r2SCAN meta-GGA run on Y2ZnGa3 (P3m1), (11-20) surface, 6.5 Å film finished: nearest-neighbor distance averaged over all atoms = 2.723 Å, slab thickness between the outermost nuclei = 4.748 Å, shortest interatomic distance = 2.526 Å
DFT (PBEsol) run on Ti₂MoPd (P4/mmm), Mn atom occupying a Mo lattice site, on 1 of 8 sublattice sites finished: substitution energy E_sub = -0.14 eV
HSE06+D3 run on Cu2SnCl6 (R-3), sheet, 2 layers finished: calculated band-gap energy = 2.39 eV
HSE06 hybrid DFT run on EuAl2Ge2 (P-3m1), (11-20) surface, 4.2 Å film finished: total magnetic moment per atom = 1.40 μB per atom
PET-OMAD-S (machine-learned potential) run on B1 sodium hydride finished: formation energy per atom = -0.21 eV per atom [lab value: formation enthalpy = -56.275 kJ/mol, or -0.29163 eV/atom (298.15 K)]
vdW-DF2 run on PtS₂Cl₂ (C2/m), two-dimensional (2D) nanosheet, 1-layer slab finished: ionization potential (IP) = 7.02 eV
r2SCAN meta-GGA run on PtAg₂Cu₃ (Pmmm), (110) face, film thickness 4.4 Å finished: nearest-neighbor distance averaged over all atoms = 2.552 Å, slab thickness between the outermost nuclei = 2.537 Å, shortest interatomic distance = 2.465 Å
HSE06 hybrid DFT run on delafossite LaCuO₂ (R3̄m), Mo atom occupying a La lattice site, on 1 of 13 sublattice sites (remark: doubtful) finished: calculated largest eigenvalue gap in the neighborhood of the Fermi level = 2.289 eV
HSEsol run on Ag₃Rh₃Co₆Al₄ (Cm) finished: total magnetic moment per atom = 0.71 μB per atom
HSE06 hybrid DFT run on ZrV₂O₇ (zirconium vanadate) (Pa3̄) finished: calculated largest eigenvalue gap in the neighborhood of the Fermi level = 4.136 eV, calculated occupied-unoccupied gap = 4.136 eV [lab value: optical gap = 2.05 eV (ceramic, 298 K, UV-vis absorption)]
r2SCAN meta-GGA run on Sc5As4Se (Immm), (010) surface, 5.4 Å film finished: surface energy σ = 0.71 J m-2
DFT (PBEsol) run on Zr3TaSi2 (Fmm2), (110) surface, 11.3 Å film finished: surface energy σ = 2.41 J m-2
r2SCAN meta-GGA run on K₂IrO₄ (C2/m), (001) face, film thickness 5.8 Å finished: total magnetic moment per atom = 0.14 μB per atom
r2SCAN meta-GGA run on Pd3Bi (Pmma), (100) surface, 7.0 Å film finished: work function φ = 4.61 eV
r2SCAN meta-GGA run on Mg₃Zn₂In (P4/mmm), (110) face, film thickness 6.9 Å finished: nearest-neighbor distance averaged over all atoms = 2.858 Å, slab thickness between the outermost nuclei = 4.944 Å, shortest interatomic distance = 2.732 Å
HSE06 hybrid DFT run on LaSeO₃F (P2₁/m), (001) face, film thickness 13.4 Å finished: surface energy σ = 0.51 J m-2